First-principles data

crystal; space group; case; method; remark; result
RuAl; Pm-3m; interstitial F, under 1 bar each of HF and H2, if no compound forms; PBEsol on rescaled r2SCAN geometries; not checked against measurements; "log₁₀ solubility of F (F/host atomic ratio) at 100 °C -57.3; log₁₀ solubility of F (F/host atomic ratio) at 400 °C -33.5; log₁₀ solubility of F (F/host atomic ratio) at 800 °C -22.3"
Si–O bond cleavage in Si(OSiH₃)₃-OH (a cluster model of SiO₂) by HCl in aqueous solution; -; 3 further explicit waters, etchant at 1 mol/L, its parts already together, direct path with no adduct; r2SCAN-D4/SMD//B3LYP-D4; this method missed its lab check; "ΔG‡(25 °C, largest rise from reactants or any earlier minimum) 88.9 kJ mol⁻¹; log10(k_Eyring/s⁻¹) per bond at 25 °C with 1 mol/L pre-associated etchant -2.8"
O vacancy with added N near the amorphous Al₂O₃/amorphous InGaZnO₄ interface; -; 5.1 Å into the amorphous Al2O3 from interface 2; HSE06; "one site in one model; this method missed its lab check"; isotropic N-14 hyperfine coupling constant of the atom with the largest spin density, charge state +2 29.2 MHz
In₂O₃ in the amorphous phase; -; "O atom (of a hydroxyl; neighbours In at 2.23 Å (which has 6 O), In at 2.32 Å (6 O), In at 2.33 Å (6 O); H at 0.970 Å; 0.97 Å from the defect) at interstitial H (charge +1; as a hydroxyl; nearest metals In at 2.5 Å, In at 2.6 Å, In at 2.7 Å, In at 2.8 Å and In at 3.0 Å), 1 eV broadening, energy scale calibrated to ZnO's measured peak"; r2SCAN with half a core hole; "such values missed their lab check; a learned potential made the glass"; "oxygen K-edge XAS onset (0.25 Mb cross-section threshold) 533.56 eV; intensity-weighted mean energy of the O K-edge absorption (528–548 eV) 539.62 eV; energy position of peak 1 of 3 in the O K-edge X-ray absorption near-edge structure 536.1 eV; energy of the 2nd of 3 maxima in the oxygen K-edge X-ray absorption spectrum 540.4 eV; O K-edge XANES peak position (peak 3 of 3) 544.7 eV"
amorphous HfO₂ surface with an OH density of 6.7 nm⁻²; -; "reaction C2H5O* + H2 → EtOH + H* at a full inhibitor layer of ethanol (bound by EtOH + OH* → C2H5O* + H2O; 5.9 per nm²), 1.19 nm² cell, gas at 10 Pa"; transition-state theory on ωB97M-V//r2SCAN+rVV10; "r2SCAN+rVV10 missed its lab check on layers' densities and losses; one patch of a glass that a learned potential made; the reference surface relaxed to a lower form"; "log10(net TOF / s⁻¹) at 150 °C, without competing reactions -12.1; log10(net TOF / s⁻¹) at 250 °C, without competing reactions -8.7; log10(net TOF / s⁻¹) at 350 °C, without competing reactions -6.8; log10(net TOF / s⁻¹) at 450 °C, without competing reactions -5.5"
1,2,4-triazole adsorbed on Si(100)-(2×1), with one Cl on each dimer atom; -; coverage 0.85 per nm², intact; RPBE-D3//r2SCAN+rVV10; not checked against measurements; adsorption energy E_ads (negative = exothermic) -0.24 eV
a 4-layer stack of BN in Ab Ca Ac Cb stacking; -; sites lettered from the bottom, anions in capitals; rev-vdW-DF2; not checked against measurements; "change in average atomic-site electrostatic potential from layer 1 to layer 2 (numbered from the bottom up) -105.1 mV; change in average atomic-site electrostatic potential from layer 2 to layer 3 (numbered from the bottom up) 0.0 mV; change in average atomic-site electrostatic potential from layer 3 to layer 4 (numbered from the bottom up) 105.1 mV"
Ca-substituted polar orthorhombic ZrO₂ with Ca on 3.12% of cation sites and 1.56% of the O sites vacant to compensate it; -; stress-free, one quasi-random Zr31CaO63 cell; r2SCAN+rVV10; -; "effective number of nearest neighbors of Ca 6.0; mean bond length around Ca 2.301 angstrom; effective number of nearest neighbors of Zr 6.7; mean bond length around Zr 2.143 angstrom; effective number of nearest neighbors of O 3.4; mean bond length around O 2.144 angstrom"
host In-O bond close to the interface of an amorphous SiO₂ film on amorphous InGaZnO₄; -; 1.8 Å into the amorphous InGaZnO4 from interface 1, total charge 0, reaction: among the atoms of In-O + HF, a step that breaks In-O, In-O, Zn-O, Zn-F, Zn-O and O-H and forms In-O, In-F, Zn-O, Zn-O and O-H; HSE06; "one path at one site in one model; may include a change elsewhere in the stack; not checked against measurements"; "initial-state energy, EIS, with the lone neutral site and HF in the gas phase as the energy zero -0.05 eV; final-state energy on the reaction path, measured from the unreacted neutral site and isolated HF -0.19 eV"
Al(CH₃CH(CH₂)CH₃)2 adspecies on the (110) surface of Al/Ir-terminated IrAl; -; -; rev-vdW-DF2; this method missed its lab check; formation energy referenced to solid Al and gas-phase CH₄ and H₂ 2.89 eV
Ga₂O₃ in the amorphous phase; -; "Ga atom (neighbours O at 1.87, 1.90, 1.99 and 2.01 Å; nearest metal Ga at 2.75 Å; 2.1 Å from the defect) with the most spin in its sphere at interstitial H (charge 0; as a hydroxyl; nearest metals Ga at 2.1 Å, Ga at 2.5 Å, Ga at 2.6 Å, Ga at 3.0 Å and Ga at 3.0 Å)"; r2SCAN; "a learned potential made the glass; it may ionize in a larger cell; this form is never the stable one in HSE06"; "local s spin magnetization inside the PAW sphere 0.125 electrons; p component of the local spin magnetization in the PAW sphere 0.098 electrons; on-site d spin population (PAW sphere) 0.011 electrons"
TiO₂ anatase; -; (100) film at -3% biaxial strain, space group Imma, the ideal anatase cell's axes; PBEsol on r2SCAN+rVV10 geometries; "not checked against measurements; its symmetry isn't settled"; "site-averaged aa component of the Ti Born effective charge tensor 6.19 e; average Born effective charge of Ti along the b axis 6.92 e; mean Z*cc(Ti) 5.62 e; site-averaged aa component of the O Born effective charge tensor -3.09 e; average Born effective charge of O along the b axis -3.46 e; mean Z*cc(O) -2.81 e"
a-InGaZnO₄ at a low density of 5.53 g/cm³; -; "Ga atom (bonded to 4 O; 3.74 Å from the defect) at an O vacancy holding one H (charge +1; as H on metal; the missing O was bonded to 1 Ga and 2 Zn; nearest metals Ga at 1.7 Å, Zn at 2.0 Å, Ga at 3.0 Å, Zn at 3.1 Å and Ga at 3.7 Å)"; r2SCAN; "such values missed their lab check; a learned potential made the glass; the sign means little, as η is near 1"; "⁷¹Ga quadrupole coupling C_Q (eQV_zz/h) -12.5 MHz; asymmetry parameter of the nuclear quadrupole interaction 0.97"
transition state of the gas-phase silylation Al(CH3CH(CH3)O)(CH3)2 + Si2H6 → Al(SiH3)(CH3)2 + SiH3OCH(CH3)2; -; singlet path; ωB97X-D3(BJ); -; "interatomic distance R(Si-O) of the incipient bond 1.81 angstrom; Mayer bond order of the forming Si-O bond 0.64"
[Sb(OH)₄]⁻(aq); -; seesaw, singlet; B3LYP-D4/C-PCM with no outer waters; -; highest harmonic vibrational frequency 3786 cm^-1
gaseous Rh(SiH3)(CO)3; -; name: tricarbonyl(silyl)rhodium; B2GP-PLYP-D3(BJ)//ωB97X-D3(BJ); not checked against measurements; "vertical ionization energy 8.84 eV; adiabatic IE 8.31 eV; EA_v 1.18 eV; adiabatic electron affinity EA_ad 1.84 eV; negative-ion vertical detachment energy 2.41 eV"
dissociative electron attachment to gas-phase SeCl₂ yielding Cl⁻ and SeCl; -; -; PBE0-D3(BJ)//ωB97X-D3(BJ); not checked against measurements; Eth (thermochemical, 0 K) -1.01 eV
gas-phase dissociative electron attachment e⁻ + Mo(NtBu)(NMe2) → Mo(NtBu) + NMe2⁻; -; -; r2SCAN-D4//ωB97X-D3(BJ); "not checked against measurements; a ground state's spin is unsure"; Eth (thermochemical, 0 K) 3.41 eV
the gas-phase dissociative electron attachment e⁻ + GeH2(vinyl) → GeH(vinyl) + H⁻; -; -; CCSD(T)//ωB97X-D3(BJ); not checked against measurements; Eth (thermochemical, 0 K) 1.61 eV
(20-23)[1-210] symmetric tilt grain boundary in hcp Hf; -; -; RPBE; the same calculation in r2SCAN missed its lab check; γGB 0.727 J/m^2
Zn at the coincidence interface of Cu(111) with β-Si3N4(0001); -; one solute atom per 0.50 nm², matched at 9:1 surface cells, rotated by 0°, Si3N4 strained by -0.3% and -0.3%; r2SCAN; "not checked against measurements; an idealized interface, with no sites tried inside the Si3N4; the conductor would break within itself first; the fracture surfaces are metastable"; solute free-surface segregation energy, Cu fracture surface vs bulk Cu substitutional site (negative if favourable) -0.32 eV
Ru2NbAl; Fm-3m; -; PBEsol; "not checked against measurements; it has a gap in HSE06, so may be no metal"; ρ₀λ product (constant mean free path approximation) 86.7 ×10⁻¹⁶ Ω m²
wurtzite aluminum nitride; -; C on the N site complexed with a N-site vacancy, in the lowest form on its migration path; HSE06; "a rival form or path lies close; not checked against measurements"; "relaxation volume ΔV_rel of the +2 charge state, Fermi energy at the valence band edge 11.6 Å^3; relaxation volume for q = +2, EF at the CBM 25.6 Å^3"
wurtzite gallium nitride; No. 186; Ni interstitial defect, charge +1, spin 1/2, about Cs symmetry, nucleus: Ga with 4 N at 1.90 to 2.10 Å and 1 Ni at 2.31 Å, 2.31 Å from the atom with the most spin, mean of 2 alike; PBEsol on HSE06 geometries; the isotropic part lacks core polarization; "Fermi contact term for ⁶⁹Ga -29.8 MHz; axial hyperfine coupling constant b of ⁶⁹Ga (with A∥ = a + 2b) 2.87 MHz"